neutral Na atom interacting with a neutral Ca atom in vacuum, lowest-lying state found, measured from the free-atom dissociation limit by scalar-relativistic PBE0 (remark: not checked against measurements) → V(r = 0.9 Å) 87.59 eV, V(r = 1 Å) 62.26 eV, V(r = 1.1 Å) 44.00 eV, V(r = 1.2 Å) 30.81 eV, V(r = 1.3 Å) 21.64 eV, V(r = 1.4 Å) 15.29 eV
an isolated pair of neutral Ni and Y atoms, lowest electronic state found, relative to the separate atoms by scalar-relativistic MP2 (remark: not checked against measurements; far from CCSD(T), as second order isn't enough) → V(r = 1.3 Å) 18.75 eV, V(r = 1.4 Å) 8.760 eV, V(r = 1.5 Å) 2.632 eV, V(r = 1.6 Å) -1.071 eV, V(r = 1.8 Å) -4.562 eV, V(r = 2 Å) -5.775 eV
neutral Mg atom interacting with a neutral Se atom in vacuum, lowest-lying state found, measured from the free-atom dissociation limit by scalar-relativistic r²SCAN (remark: not checked against measurements) → V(r = 0.5 Å) 831.0 eV, V(r = 0.6 Å) 485.4 eV, V(r = 0.7 Å) 282.5 eV, V(r = 0.8 Å) 168.1 eV, V(r = 0.9 Å) 104.4 eV, V(r = 1 Å) 67.67 eV
neutral Ca atom interacting with a neutral Tc atom in vacuum, lowest-lying state found, measured from the free-atom dissociation limit by scalar-relativistic CCSD(T) (remark: not checked against measurements) → V(r = 0.3 Å) 6028.8 eV, V(r = 0.35 Å) 4127.8 eV, V(r = 0.4 Å) 2859.0 eV, V(r = 0.45 Å) 2051.5 eV, V(r = 0.5 Å) 1513.4 eV, V(r = 0.6 Å) 871.9 eV
an isolated pair of neutral P and Pd atoms, lowest electronic state found, relative to the separate atoms by scalar-relativistic CCSD(T) (remark: not checked against measurements) → V(r = 2 Å) -1.895 eV
neutral Sc atom interacting with a neutral Co atom in vacuum, lowest-lying state found, measured from the free-atom dissociation limit by scalar-relativistic CCSD(T) (remark: not checked against measurements) → V(r = 0.2 Å) 10571.1 eV, V(r = 0.25 Å) 6491.1 eV, V(r = 0.3 Å) 4155.6 eV, V(r = 0.35 Å) 2788.8 eV, V(r = 0.4 Å) 1960.5 eV, V(r = 0.45 Å) 1431.0 eV
an isolated pair of neutral Cs and Re atoms, lowest electronic state found, relative to the separate atoms by scalar-relativistic LDA (remark: not checked against measurements; lacks spin-orbit coupling, which matters here) → V(r = 2 Å) 2.899 eV, V(r = 2.2 Å) 0.646 eV, V(r = 2.4 Å) -0.256 eV, V(r = 2.6 Å) -0.750 eV, V(r = 2.8 Å) -0.997 eV, V(r = 3 Å) -1.087 eV
an isolated pair of neutral Mg and Ir atoms, lowest electronic state found, relative to the separate atoms by scalar-relativistic ωB97M-V (remark: not checked against measurements) → V(r = 0.25 Å) 8736.5 eV, V(r = 0.3 Å) 5571.5 eV, V(r = 0.35 Å) 3737.1 eV, V(r = 0.4 Å) 2607.5 eV, V(r = 0.45 Å) 1863.4 eV, V(r = 0.5 Å) 1351.0 eV
neutral Sb atom interacting with a neutral Ba atom in vacuum, lowest-lying state found, measured from the free-atom dissociation limit by scalar-relativistic LDA (remark: not checked against measurements) → V(r = 0.8 Å) 775.6 eV, V(r = 0.9 Å) 495.8 eV, V(r = 1 Å) 320.6 eV, V(r = 1.1 Å) 213.7 eV, V(r = 1.2 Å) 146.3 eV, V(r = 1.3 Å) 101.8 eV
neutral K atom interacting with a neutral Ir atom in vacuum, lowest-lying state found, measured from the free-atom dissociation limit by scalar-relativistic ωB97M-V (remark: not checked against measurements) → V(r = 0.3 Å) 8392.0 eV, V(r = 0.35 Å) 5626.3 eV, V(r = 0.4 Å) 3880.7 eV, V(r = 0.45 Å) 2732.4 eV, V(r = 0.5 Å) 1971.1 eV, V(r = 0.6 Å) 1096.7 eV
neutral Li atom interacting with a neutral B atom in vacuum, lowest-lying state found, measured from the free-atom dissociation limit by scalar-relativistic PBE0 (remark: not checked against measurements) → V(r = 0.05 Å) 3294.6 eV, V(r = 0.07 Å) 2136.6 eV, V(r = 0.1 Å) 1314.0 eV, V(r = 0.125 Å) 954.3 eV, V(r = 0.15 Å) 726.6 eV, V(r = 0.2 Å) 457.7 eV
an isolated pair of neutral Sb and Hg atoms, lowest electronic state found, relative to the separate atoms by scalar-relativistic r²SCAN (remark: not checked against measurements) → V(r = 2.6 Å) 0.106 eV, V(r = 2.8 Å) -0.106 eV, V(r = 3 Å) -0.158 eV
an isolated pair of neutral Rh and Hf atoms, lowest electronic state found, relative to the separate atoms by scalar-relativistic LDA (remark: not checked against measurements; lacks spin-orbit coupling, which matters here) → V(r = 1.8 Å) -5.576 eV, V(r = 2 Å) -7.385 eV
neutral Ta atom interacting with a neutral Pt atom in vacuum, lowest-lying state found, measured from the free-atom dissociation limit by scalar-relativistic LDA (remark: not checked against measurements) → V(r = 1 Å) 285.2 eV
neutral H atom interacting with a neutral Mo atom in vacuum, lowest-lying state found, measured from the free-atom dissociation limit by scalar-relativistic LDA (remark: not checked against measurements) → V(r = 0.25 Å) 556.6 eV, V(r = 0.3 Å) 385.6 eV, V(r = 0.35 Å) 277.2 eV, V(r = 0.4 Å) 202.7 eV, V(r = 0.45 Å) 149.6 eV, V(r = 0.5 Å) 111.2 eV
neutral K atom interacting with a neutral Ca atom in vacuum, lowest-lying state found, measured from the free-atom dissociation limit by scalar-relativistic r²SCAN (remark: not checked against measurements) → V(r = 3 Å) 0.492 eV, V(r = 3.25 Å) 0.198 eV, V(r = 3.5 Å) -0.065 eV, V(r = 3.75 Å) -0.209 eV
an isolated pair of neutral Na and Sc atoms, lowest electronic state found, relative to the separate atoms by scalar-relativistic ωB97M-V (remark: not checked against measurements) → V(r = 2.6 Å) 0.322 eV, V(r = 2.8 Å) 0.035 eV
neutral Ge atom interacting with a neutral Mo atom in vacuum, lowest-lying state found, measured from the free-atom dissociation limit by scalar-relativistic LDA (remark: not checked against measurements) → V(r = 2.2 Å) -2.920 eV
neutral Fe atom interacting with a neutral Br atom in vacuum, lowest-lying state found, measured from the free-atom dissociation limit by scalar-relativistic CCSD(T) (remark: not checked against measurements; less sure, as one determinant describes the pair poorly) → V(r = 1.8 Å) -0.220 eV, V(r = 2 Å) -2.076 eV
neutral Mg atom interacting with a neutral Ni atom in vacuum, lowest-lying state found, measured from the free-atom dissociation limit by scalar-relativistic MP2 (remark: not checked against measurements; less sure, as one determinant describes the pair poorly) → V(r = 1.2 Å) 20.66 eV
neutral Be atom interacting with a neutral Hf atom in vacuum, lowest-lying state found, measured from the free-atom dissociation limit by scalar-relativistic ωB97M-V (remark: not checked against measurements) → V(r = 0.45 Å) 634.3 eV, V(r = 0.5 Å) 462.4 eV, V(r = 0.6 Å) 261.2 eV
an isolated pair of neutral Nb and Xe atoms, lowest electronic state found, relative to the separate atoms by scalar-relativistic r²SCAN (remark: not checked against measurements) → V(r = 0.35 Å) 8520.9 eV, V(r = 0.4 Å) 5857.7 eV, V(r = 0.45 Å) 4215.1 eV, V(r = 0.5 Å) 3138.9 eV, V(r = 0.6 Å) 1810.7 eV, V(r = 0.7 Å) 1055.9 eV
neutral Pd atom interacting with a neutral Bi atom in vacuum, lowest-lying state found, measured from the free-atom dissociation limit by scalar-relativistic PBE0 (remark: not checked against measurements; lacks spin-orbit coupling, which matters here) → V(r = 1.2 Å) 137.7 eV, V(r = 1.3 Å) 89.00 eV, V(r = 1.4 Å) 56.89 eV, V(r = 1.5 Å) 36.08 eV, V(r = 1.6 Å) 22.54 eV, V(r = 1.8 Å) 7.866 eV
neutral Au atom interacting with a neutral Hg atom in vacuum, lowest-lying state found, measured from the free-atom dissociation limit by scalar-relativistic r²SCAN (remark: not checked against measurements) → V(r = 0.45 Å) 8231.8 eV, V(r = 0.5 Å) 5718.5 eV, V(r = 0.6 Å) 2991.2 eV, V(r = 0.7 Å) 1684.3 eV, V(r = 0.8 Å) 990.0 eV, V(r = 0.9 Å) 602.9 eV